First-principles data

AgGeP [No. 160] by HSE06 hybrid DFT (remark: without LO-TO splitting) → highest phonon wavenumber at q = 0 (without LO–TO splitting) 428 cm⁻¹
PbCdSnS₃ [No. 156], +1.5% biaxial strain in the (0001) plane by DFT-LDA → volume 23 Å³/atom
NaScS₂O₈ [No. 164] by r2SCAN meta-GGA (remark: doubtful) → directionally averaged hole effective mass (harmonic mean) 3.903 m0
La₃Bi₆Sb₂As [No. 12] by r2SCAN meta-GGA → volume 30 Å³/atom
MgCdHg₃S₅ [No. 160] by DD-PBE0 → computed bandgap 1.0 eV
ZrSn₂S₄Se₂ [No. 156], +3% uniaxial strain along [11-20] by rVV10 → strain energy E_s 6.309 meV per atom, uniaxial stress (tension positive) 2.683 GPa
MoCd4 [Im-3m] by WC → magnetization M 0.4 μB/atom
Hf3TiCN2 [I4mm] by DFT (PBEsol) → enthalpy of formation -1.4 eV atom⁻¹
Mg₂Hg₄SeS₅ [No. 8] by DFT (PBEsol) (remark: doubtful) → static dielectric constant ε_0 14
ZrTeH₂ [No. 160] by MACE-MPA-0 (machine-learned potential) → volume 14 Å³/atom
Cs2TeN2 [R-3m] by AM05 → elastic-constant Debye temperature T_D 128.9 K
MgZn₄Se₃Te₂ [No. 8], +2% biaxial strain in the (001) plane by r2SCAN meta-GGA → volume 26 Å³/atom
Ti3Si [Pm-3n] by DFT (PBEsol) → enthalpy of formation -0.5 eV atom⁻¹
InGaN₂ [No. 156] by PBEsol on HSE06 bands+SOC → μ_h (⊥ c, 300 K) 57.71 cm2/V·s, c-axis μ_p at room temperature 34.46 cm2/V·s, longitudinal hole mobility μ_h (along the stress, T = 300 K) 34.46 cm2/V·s, μ_p (⊥ stress, avg., 300 K) 57.71 cm2/V·s
BaCaPF [No. 129] by SevenNet-l3i5+D3(BJ) (machine-learned potential) → minimum optical phonon frequency ω_min at the Γ point (imaginary modes negative) 43.34 cm⁻¹
LiSe [No. 64] by r2SCAN meta-GGA (remark: doubtful: it relaxed to a cell whose proportions differ from the given one's by over 8%) → computed E_g^dir 1.526 eV
Nb₃Au [No. 123] by r2SCAN meta-GGA → ab-plane ρ × λ 9.414 10⁻¹⁶ Ω m², c-axis resistivity scaling figure of merit (ρ_0λ) 7.977 10⁻¹⁶ Ω m²
AuAgSb₄ [No. 10] by DFT (PBEsol) → mean Sb-site bond distance (CN = 10) 3.336 Å
BaMg₄La [No. 216] by DFT (PBEsol) (remark: without LO-TO splitting) → highest phonon wavenumber at q = 0 (without LO–TO splitting) 264 cm⁻¹
YNiGa₂ [No. 166] by PET-OMat-S (machine-learned potential) (remark: without LO-TO splitting) → highest phonon wavenumber at q = 0 (without LO–TO splitting) 238 cm⁻¹
Ta2TiSi2C5 [P3m1] by PET-MAD-S 1.6 (machine-learned potential) → volume 12 Å³/atom
Hg₂Zn₃CdSe₆ [No. 1] by DFT (PBEsol) → volume 25 Å³/atom
HfSi₃CGe₃ [No. 160] by MS2 → computed bandgap 0.2 eV
Ta₂VC [No. 194] by HSE06 hybrid DFT → volume 14 Å³/atom
HfTi₃Si₂C₆ [No. 156] by HSE06 hybrid DFT → computed bandgap 1.4 eV
Ga2AlN2As [P3m1], on the lattice of Ga2AlN2P by DFT (PBEsol) (remark: without LO-TO splitting) → highest phonon wavenumber at q = 0 (without LO–TO splitting) 648 cm⁻¹
SrFeIrP₂ [No. 119] by DFT (PBEsol) → volume 17 Å³/atom
MgHgTe₂ [No. 115] by vdW-DF3-opt1 (remark: without LO-TO splitting) → highest phonon wavenumber at q = 0 (without LO–TO splitting) 249 cm⁻¹
Sc₂GaAlN₄ [No. 123], at 2.5 GPa by WC → computed E_g^dir 0.714 eV
Be₂CdZn₂S₅ [No. 160], +2% biaxial strain in the (11-20) plane by r2SCAN+D4 → volume 19 Å³/atom
Nb₃WS₈ [No. 160] by r2SCAN+D3(BJ) → mean density of states in a window of roughly ±0.4 eV centred on E_F 0.529 states/eV per atom
MgHfIrAl [No. 216] by rSCAN → volume 16 Å³/atom